First-principles data

According to r²SCAN+rVV10//rev-vdW-DF2, the reaction cyclo[C(C(C)(CH))CHCHCCHCH]* → CHCHC(C(C)(CH))CHCHC* on Ru(10-11) (remark: not checked against measurements) has a ΔE of reaction with adsorbates at infinite separation of -0.50 eV.
According to rev-vdW-DF2, the bond scission of adsorbed CH3CH2CH2CH3 that gives CH3CH2CH2CH2* and H* on molybdenum (110) (remark: not checked against measurements) has a ΔE of reaction with adsorbates at infinite separation of -0.75 eV.
At the optB88-vdW//rev-vdW-DF2 level, AlH(CH3)2Cl* → Al(CH3)2Cl* + H* on the Al-terminated RuAl(100) surface (remark: this method puts whole depositions too far uphill) shows a ΔE of reaction with adsorbates at infinite separation of 0.27 eV.
At the r²SCAN+rVV10//rev-vdW-DF2 level, the dissociation of adsorbed CH3NH2 into adsorbed CH3NH and H on the Hf/N-terminated HfN(100) surface (remark: not checked against measurements; the program warned about an electronic state) shows a ΔE of reaction with adsorbates at infinite separation of -0.63 eV.
According to r²SCAN+rVV10//rev-vdW-DF2, the elementary step Mo(NH2)Br4* → Mo(NH)Br4* + H* on β-Mo2N(001) (Mo/N termination) (remark: this method puts whole depositions too far uphill; may include the slab's own magnetism) has a ΔE of reaction with adsorbates at infinite separation of 0.31 eV.
At the r²SCAN+rVV10//rev-vdW-DF2 level, SiH4* dissociation into SiH3* + H* on the Rh(111) surface at an acac coverage of 1.3 nm⁻² (1.57 nm² cell, acac: acetylacetonate) (remark: not checked against measurements; it may split as it lands; a bond is so stretched that an adsorbate may be little more than its pieces; an adsorbed state may be short-lived; the slab's lower magnetic state isn't used) shows a ΔE of reaction with adsorbates at infinite separation of -2.99 eV.
At the RPBE//rev-vdW-DF2 level, CHNH2* dissociation to CNH2* and H* on NiSi(010) with mixed Ni/Si termination (indexed with b < a < c) (remark: not checked against measurements) shows a ΔE of reaction with adsorbates at infinite separation of 0.34 eV.
According to HSE06-D3(BJ)//r²SCAN+rVV10, the reaction Ge2H6 → GeH2(GeH3)* + H* on bare (100)-oriented Si surface reconstructed into a p(2×2) pattern of tilted dimers (1.18 nm² supercell) (remark: not checked against measurements) has a reaction energy with the products still adsorbed, referenced to the separated reactants of -2.56 eV.
At the RPBE//rev-vdW-DF2 level, the transfer of a single iodine atom from adsorbed Al(N(CH3)2)I2 to the aluminum-terminated Al3Ti(110) surface leaving adsorbed Al(N(CH3)2)I (remark: this method puts whole depositions too far uphill) shows a ΔE of reaction with adsorbates at infinite separation of -0.14 eV.
At the r²SCAN+rVV10//rev-vdW-DF2 level, the elementary reaction Ta(CH3O)2(NH)* + H* → Ta(CH3O)(NH)* + CH3OH* on ε-TaN(10-11) with N termination (remark: this method puts whole depositions too far uphill) shows a ΔE of reaction with adsorbates at infinite separation of 2.06 eV.
At the HSE06-D3(BJ)//r²SCAN+rVV10 level, the reaction SiH4 → SiH3* + H* (opening one of the surface's Si-O bonds) on dried non-crystalline SiO2 featuring exposed, strained Si sites and free OH groups at an areal density of 1.4 nm⁻² (1.45 nm² supercell) (remark: not checked against measurements; one patch of a glass that a learned potential made; the slab has a lower form) shows a reaction energy with the products still adsorbed, referenced to the separated reactants of -1.54 eV.
According to HSE06-D3(BJ)//r²SCAN+rVV10, the etch step (*N)2(*NH)Si(OH) + HF(g) + HF(g) → (*N)2(*NH)SiF + HF(g) + H2O(g) (HF replacing OH, with a second HF as the proton's relay) on β-Si3N4(0001) with surface group densities of 6.0 nm⁻² for OH and 6.0 nm⁻² for NH (1.50 nm² surface cell) (remark: not checked against measurements; the surface is metastable, as it has a lower form) has an E(separated products) − E(separated reactants) of -0.27 eV.
According to RPBE//rev-vdW-DF2, I transfer from adsorbed cyclo[CH(SiI)CHCHCHCH] to the Si-terminated PtSi(011) surface (indexed with b < a < c) to form adsorbed cyclo[CH(Si)CHCHCHCH] (remark: not checked against measurements) has a ΔE of reaction with adsorbates at infinite separation of -0.36 eV.
According to RPBE//rev-vdW-DF2, the surface reaction SiH2Cl* → SiH2* + Cl* on the Ni-terminated δ-Ni2Si(100) surface (axes b < a < c) (remark: not checked against measurements) has a ΔE of reaction with adsorbates at infinite separation of 0.29 eV.
At the optB88-vdW//r²SCAN+rVV10 level, the reaction Mo(C6H6)2 → C12H11Mo* + H* (by C-H scission) at a full inhibitor layer of acetic acid (bound by AcOH → C2H3O2* + ½ H2; 7.4 per nm²), less one molecule per cell, on bare W(110) surface (1.48 nm² supercell) (remark: not checked against measurements; a product has no bond to the surface, and might desorb; a structure isn't fully relaxed) shows a reaction energy with the products still adsorbed, referenced to the separated reactants of 1.08 eV.
According to HSE06-D3(BJ)//r²SCAN+rVV10, the reaction RuCpEt(CO)2 → Ru(C5H5)(CO)2* + Et* (RuCpEt(CO)2 = dicarbonyl(cyclopentadienyl)(ethyl)ruthenium) on Cu2O(100) with 5.6 bridging OH per nm² (a model of copper's native oxide) (1.43 nm² cell) (remark: not checked against measurements; the path runs on past a lower product) has a reaction energy with the products still adsorbed, referenced to the separated reactants of 0.82 eV.
At the r²SCAN+rVV10 level, the reaction OctPO3H2 → C8H18O3P* + H* (by O-H scission; OctPO3H2 = octylphosphonic acid) on amorphous Al2O3 film surface with an areal OH density of 7.2/nm² (2.22 nm² supercell) (remark: not checked against measurements; one patch of a glass that a learned potential made; other bonds change too; the slab has a lower form) shows a reaction energy with the products still adsorbed and the surface annealed, referenced to the separated reactants of -2.74 eV.
According to rev-vdW-DF2, the reaction SiI2N(CH3)2* → N(CH3)2* + SiI2* on Si-terminated tetragonal WSi2(112) (remark: not checked against measurements; a pose with a barely broken bond is lower) has a ΔE of reaction with adsorbates at infinite separation of 0.01 eV.
According to optB88-vdW//rev-vdW-DF2, the adsorbate reaction HCl* + O* ⟶ OH* + Cl* on the (111) surface of copper (remark: not checked against measurements) has a ΔE of reaction with adsorbates at infinite separation of -1.66 eV.
At the optB88-vdW//rev-vdW-DF2 level, the reaction Ti(NH)Cl3* → TiCl3* + NH* on N/Ti-terminated TiN(100) (remark: this method puts whole depositions too far uphill) shows a ΔE of reaction with adsorbates at infinite separation of 1.94 eV.
At the r²SCAN+rVV10 level, the reaction O-Hf(NMe2)3* → O-Hf(NMe2)(NMeCH2)* + HNMe2 (hydrogen transfer between ligands; following O-H* + Hf(NMe2)4 → O-Hf(NMe2)3* + HNMe2; the grafted Hf is bonded to two O of the surface) on hydroxylated monoclinic HfO2(-111) with 2.3 terminal and 2.3 bridging OH/nm² (1.31 nm² surface cell) (remark: not checked against measurements) shows a ΔE_rxn (separated products) of 2.35 eV, a reaction energy to the adsorbed products, before desorption of 1.07 eV and a desorption energy of the gas-phase product of 1.28 eV.
At the optB88-vdW//rev-vdW-DF2 level, the reaction MoH2Cp2* → MoH2(cyclo[CCHCHCHCH])(Cp)* + H* on Si-terminated Mo5Si3(110) (remark: this method puts whole depositions too far uphill) shows a ΔE of reaction with adsorbates at infinite separation of -0.79 eV.
At the RPBE//r²SCAN+rVV10 level, the etch step F2(g) → F (on 1 S) + F (on 3 Mo) (F2 breaking its F-F bond) on monolayer MoS2, with one top S in 16 missing (1.40 nm² surface cell) (remark: not checked against measurements) shows an E_rxn (product minus isolated reactants) of -3.78 eV.
According to rev-vdW-DF2, the reaction Ir(Cp)* + H* → Ir* + CpH* on Al/Ir-terminated IrAl(110) (remark: this method puts whole depositions too far uphill) has a ΔE of reaction with adsorbates at infinite separation of 0.84 eV.
At the rev-vdW-DF2 level, the bond scission of adsorbed CH3C(O)CHCHCHCH that gives CH3C(O)CHCCHCH* and H* on iridium (111) (remark: not checked against measurements) shows a ΔE of reaction with adsorbates at infinite separation of -0.28 eV.
At the optB88-vdW//rev-vdW-DF2 level, the dissociation of adsorbed RhCl(CO) into adsorbed Rh(CO) and Cl on the Al/Rh-terminated RhAl(110) surface (remark: this method puts whole depositions too far uphill) shows a ΔE of reaction with adsorbates at infinite separation of 0.29 eV.
According to HSE06-D3(BJ)//r²SCAN+rVV10 with a ωB97M-V cluster correction, the reaction SiCl2(g) → SiCl2* (addition to dangling bonds; the Si atom bridges the two sites) at two bonded surface atoms (bare Ge and bare Ge) on otherwise H-covered Ge(110) (1.36 nm² cell) (remark: not checked against measurements) has an energy change on going from the separated reactants to the product of -1.53 eV.
At the r²SCAN+rVV10//rev-vdW-DF2 level, the surface reaction CH3C_ads → CH2C_ads + H_ads on C54-type TiSi2(131) terminated by both Si and Ti atoms (axis convention a < b < c) (remark: not checked against measurements) shows a ΔE of reaction with adsorbates at infinite separation of 0.20 eV.
At the RPBE//rev-vdW-DF2 level, CNH* → CN* + H* on the Si-terminated TaSi2(10-12) surface (remark: not checked against measurements; the surface itself rearranges) shows a ΔE of reaction with adsorbates at infinite separation of 0.32 eV.
At the RPBE//rev-vdW-DF2 level, the reaction Co(tmeda)Cl2* + SiH3* → Co(tmeda)Cl* + SiH3Cl* on Si-terminated CoSi2(111) (tmeda: tetramethylethylenediamine) (remark: this method puts whole depositions too far uphill) shows a ΔE of reaction with adsorbates at infinite separation of 0.09 eV.
According to rev-vdW-DF2, the conversion of surface-bound SiCl3OC(CH3)(CHC(CH3)(O)) to surface-bound SiCl2OC(CH3)(CHC(CH3)(O)) plus one Cl adatom on the silicon-terminated (011) face of IrSi (b the shortest axis, c the longest) (remark: not checked against measurements; a lower, chelated state may have been missed) has a ΔE of reaction with adsorbates at infinite separation of -1.28 eV.
According to rev-vdW-DF2, the reaction CHC* → CH* + C* on Co/Si-terminated CoSi(100) (remark: not checked against measurements; the surface itself rearranges) has a ΔE of reaction with adsorbates at infinite separation of 0.55 eV.